DFT results

amorphous InGaZnO4, O atom (neighbours Ga at 1.85 Å (which has 4 O), In at 2.05 Å (5 O), Zn at 2.09 Å (5 O); 2.68 Å from the defect) at an O vacancy (charge +2; the missing O was bonded to 1 In, 1 Ga and 1 Zn; nearest metals Ga at 2.3 Å, In at 2.5 Å, Zn at 2.7 Å, Ga at 2.7 Å and Ga at 3.2 Å) | LAK with a full core hole on r²SCAN geometries (remark: such values missed their lab check; a learned potential made the glass) | O K-edge XANES onset shift (same atom, with defect minus without): -0.41 eV | shift of the intensity-weighted mean energy of the O K-edge absorption vs. the same atom with the defect absent: 0.06 eV